Computed values

TiSnS2Se2 (space group Cm), neutral Sn vacancy (next to 4 S and 2 Se), 36-atom cell
functional: HISS
mean density of states in a window of roughly ±0.4 eV centred on E_F: 0.026 states/eV per atom

monoclinic HfSe3 (space group P21/m), platinum dopant on a selenium site (PtSe) (site 1 of 3), 1 in 24
functional: rVV10
mean density of states in a window of roughly ±0.4 eV centred on E_F: 0.148 states/eV per atom

hexagonal Ti3Ir2Ga3 (space group P-62m), neutral titanium-on-gallium antisite (TiGa), 24-atom cell
functional: TASK
mean density of states in a window of roughly ±0.4 eV centred on E_F: 0.534 states/eV per atom

Ti2AlC MAX phase, zinc dopant on a titanium site (ZnTi), 1 in 16
functional: HSE06
mean density of states in a window of roughly ±0.4 eV centred on E_F: 0.314 states/eV per atom